DFT results

According to RPBE//r²SCAN+rVV10, the reaction O-H* + GaMe3 → O-GaMe2* + CH4 (first ligand exchange) on hydroxylated monoclinic HfO2(-111), with 2.3 terminal OH, 2.3 bridging OH and 2.3 H2O per nm² (1.31 nm² cell) (remark: r2SCAN+rVV10 missed its lab check on barriers; other bonds change too) has an E_a (relative to the adsorbed state) of 0.45 eV and a maximum uphill energy along the full pathway through desorption, from any state to any later one of 0.76 eV. At the r²SCAN+rVV10 level, an MFM capacitor at V = 0 (film: Pca21 HfO₂ (001), both electrodes: TaC (111) with C termination) (8 cation planes thick, rock-salt TaC strained to fit the film, single domain, polarization counted from cubic fluorite) (remark: this method missed its lab check; an electrode reconstructed; an interface reacted; includes any change in the interface's bonding) shows a switching-induced shift of the electron injection barrier (P away from minus toward the electrode) of -0.87 eV and an effective screening length of the electrodes of -0.059 Å. At the harmonic transition-state theory on RPBE//rev-vdW-DF2 level, *CH₂NH → *CHNH + *H on Ni₂Al₃(101̄1) (Al-terminated) shows a 200 °C forward rate constant, log10(k/s⁻¹) of 6.3, a 300 °C forward rate constant, log10(k/s⁻¹) of 7.6, a 400 °C forward rate constant, log10(k/s⁻¹) of 8.4, a base-10 logarithm of the per-site reverse rate constant in s⁻¹ at 300 °C and unit coverages of 7.3 and a log10 of the reactive sticking coefficient at 300 °C of 0.0. According to LAK on r²SCAN geometries, an O atom (bonded to 2 In and 2 Zn; 3.01 Å from the defect) at an O vacancy with one H 2.3 Å away (charge -1; as H on metal; the missing O was bonded to 1 In and 3 Zn; the metals nearest to the vacant site are In at 1.9 Å, Zn at 2.0 Å, Zn at 2.2 Å, Zn at 2.2 Å and In at 3.0 Å) in amorphous indium-zinc oxide (1:1 In:Zn) (remark: such values missed their lab check; a learned potential made the glass; it may ionize in a larger cell; metals trap two of the electrons, and in HSE06 such forms are almost never as stable as charge +1) has a ¹⁷O quadrupole coupling constant (C_Q) of 1.89 MHz.